DFT results

a (10-11)-oriented hexagonal Co3GaGe2Ti3 surface (space group P-62m) was studied in r2SCAN, where its surface energy per unit area equals 2.09 J m-2.
a (1 2 0)-oriented tetragonal Ni4Ti5V surface (space group P4/m) was studied in r2SCAN, where its surface energy per unit area equals 2.17 J m-2.
Within PBEsol, a (1 0 1)-oriented tetragonal Al2MnRh surface (space group I4/mmm) is found to have a surface energy per unit area of 2.14 J m-2.
Within r²SCAN+rVV10, a (2 1 0)-oriented cubic ordered SnTe0.25S0.75 surface (space group Pm-3m) (remark: perhaps lowered by a distortion) is found to have a surface energy per unit area of 0.21 J m-2.
Within r2SCAN, a (0 0 1)-oriented triclinic As2BaHg2O8 surface (space group P-1) is found to have a surface energy per unit area of 0.33 J m-2.
a (0 0 1)-oriented tetragonal AlAs2Cl2Cu9Li4 surface (space group P4mm) was studied in r2SCAN, where its surface energy per unit area equals 0.21 J m-2.
Within r2SCAN, a (0 0 1)-oriented tetragonal C2CaCo2Lu surface (space group P-4m2) is found to have a surface energy per unit area of 1.45 J m-2.
Within r2SCAN, a (1 2 0)-oriented orthorhombic NaO3Ru surface (space group Pnma) is found to have a surface energy per unit area of 0.97 J m-2.
Within r²SCAN+rVV10, a (1 2 1)-oriented tetragonal BeHgTe2 surface (space group P4_2/m) is found to have a surface energy per unit area of 0.32 J m-2.
a (3 0 1)-oriented orthorhombic Au3HgNb2V10 surface (space group Pmmm) was studied in PBEsol, where its surface energy per unit area equals 2.41 J m-2.
a (21-30)-oriented trigonal At6CdFr2Sr surface (space group P-3m1) was studied in r²SCAN+rVV10 (remark: perhaps lowered by a distortion), where its surface energy per unit area equals 0.16 J m-2.
The (130) surface of Zn2Ti3O8 (space group Cmce) was studied in r2SCAN, where its surface energy per unit area equals 0.82 J m-2.
Within r²SCAN+U, a (3 1 1)-oriented cubic Ni2O4Ti surface (space group Fd-3m) (remark: may be polar) is found to have a surface energy per unit area of 1.93 J m-2.
a (1 0 0)-oriented monoclinic Mn2O6TcTi surface (space group Pc) was studied in r²SCAN+U (remark: may be polar), where its surface energy per unit area equals 1.46 J m-2.
a (1 1 0)-oriented monoclinic Fe2GeO5 surface (space group P2/m) was studied in r2SCAN (remark: may be polar), where its surface energy per unit area equals 1.05 J m-2.
The (310) surface of LaFeO3 (space group Cmcm) was studied in r2SCAN, where its surface energy per unit area equals 0.82 J m-2.
a (1 0 0)-oriented tetragonal Pa2Si2Zn surface (space group P4/mbm) was studied in r2SCAN, where its surface energy per unit area equals 1.47 J m-2.
a (0 0 1)-oriented triclinic NiO15Te7 surface (space group P1) was studied in r²SCAN+rVV10, where its surface energy per unit area equals 0.25 J m-2.
Within r²SCAN+rVV10, a (1 1 1)-oriented tetragonal AsCs3F7 surface (space group P4/mbm) (remark: perhaps lowered by a distortion) is found to have a surface energy per unit area of 0.09 J m-2.
a (1 2 1)-oriented triclinic ClLiLuN3O9 surface (space group P1) was studied in r2SCAN (remark: perhaps lowered by a distortion), where its surface energy per unit area equals 0.11 J m-2.
The (111) surface of La3Ni2O7 (space group Cmcm) was studied in r2SCAN, where its surface energy per unit area equals 1.24 J m-2.
Within r2SCAN, a (0001)-oriented hexagonal FeRu surface (space group P-6m2) is found to have a surface energy per unit area of 2.44 J m-2.
a (1 0 0)-oriented orthorhombic Ca3Pb2Po6Sn2SrTe2 surface (space group Fmmm) was studied in r2SCAN, where its surface energy per unit area equals 0.34 J m-2.
a (2 1 0)-oriented cubic antiperovskite CuMn3N surface was studied in r2SCAN, where its surface energy per unit area equals 1.81 J m-2.